First-principles data

gaseous W(CO)3(NH3), name: amminetricarbonyltungsten; ωB97M-V//ωB97X-D3(BJ); tungsten 6s content of the orbital containing the added electron in the relaxed negative ion: 24 %; tungsten 5d content of the orbital containing the added electron in the relaxed negative ion: 17 %; carbon 2p content of the orbital containing the added electron in the relaxed negative ion: 10 %; carbon 2s content of the orbital containing the added electron in the relaxed negative ion: 7 %; hydrogen 1s content of the orbital containing the added electron in the relaxed negative ion: 4 %; excess-electron MO fraction outside the free atoms' occupied AO shells (optimized anion): 34 %